Within DD-r2SCAN, interstitial H in diamond cubic Si in Fd-3m (in its lowest form at each charge) is found to have a relaxation volume at charge +1, Fermi level at the top of the valence band of 9.2 Å³, a relaxation volume ΔV$_{rel}$ of the +1 charge state, Fermi energy at the conduction band edge of 6.5 Å³, a gradient of formation energy against tensile biaxial strain, (001) plane, charge +1, p-type limit (E$_{F}$ at VBM) of -72 meV/%, a strain sensitivity of the defect formation energy under [110] uniaxial tensile stress, signed minimum over orientations (q = +1, Fermi level at VBM) of -50 meV/% and a formation energy change per unit tensile strain under [110] uniaxial stress, highest value over orientations, q = +1, E$_{F}$ at the valence band maximum of -17 meV/%.